Computed values

Q: What does r2SCAN give for Ag-site Cd in AgIBr<sub>2</sub> [C2/m] (1/8 substitution)?
A: The substitution energy is -0.7 eV.

Task: estimate the MS0 result for Sn-site Si in A15 Ta<sub>3</sub>Sn (1/8 substitution) (remark: doubtful: it includes the strain energy of another functional's geometry).
Answer: substitution energy -0.4 eV

Task: estimate the PBEsol result for Si-site Pt in Heusler-type Mn<sub>3</sub>Si (1/8 substitution) (remark: doubtful).
Answer: substitution energy 2.3 eV

Task: estimate the HSE06 result for B substituting for O in La3BiO [R-3m] (1 in 7) (remark: doubtful: it includes the strain energy of another functional's geometry).
Answer: substitution energy 5.3 eV

Task: estimate the r2SCAN result for Se-site As in MgAl<sub>2</sub>Se<sub>4</sub> [P-42m] (1/16 substitution).
Answer: substitution energy 2.0 eV

Task: estimate the mBEEF result for Ga-site Sn (site 2 of 5) in InGa<sub>5</sub>N<sub>5</sub>As [Cm] (1/15 substitution) (remark: doubtful: it includes the strain energy of another functional's geometry).
Answer: substitution energy 1.9 eV

Task: estimate the r2SCAN+SOC result for Ti-site Nb in Cr3Si-type Ti<sub>3</sub>Pt (1/24 substitution) (remark: doubtful: it includes the strain energy of another functional's geometry).
Answer: substitution energy 0.1 eV

Q: What does r2SCAN+SOC give for Sc-site Ta (13-fold site) in Sc<sub>3</sub>Ge<sub>2</sub> [R-3] (1/18 substitution) (remark: doubtful: it includes the strain energy of another functional's geometry)?
A: The substitution energy is 1.4 eV.

Task: estimate the HSE06 result for Cu-site Pb in Cu<sub>2</sub>CdGeS<sub>3</sub>Te [Cm] (1/8 substitution) (remark: doubtful: it includes the strain energy of another functional's geometry).
Answer: substitution energy 1.7 eV

Task: estimate the PBEsol result for Ga-site Zn (site 3 of 4) in Ga<sub>4</sub>Al<sub>3</sub>AsSb<sub>6</sub> [Cm] (1/12 substitution).
Answer: substitution energy 0.4 eV

Task: estimate the HSE06 result for Nb-site Mn in Ti<sub>2</sub>NbRu<sub>6</sub>Al<sub>3</sub> [P-3m1] (1/4 substitution).
Answer: substitution energy 1.6 eV

Task: estimate the MACE-MPA-0 (machine-learned potential) result for Ba-site La (12-fold site) in tI32-BaGe<sub>3</sub> (1/8 substitution).
Answer: substitution energy -0.5 eV